Tl2Ba2Ca2Cu3O10 (I4/mmm): calculated and measured properties

Density: calculated: DFT-r2SCAN 6.9 g/cm³ | measured: 6.96 g/cm³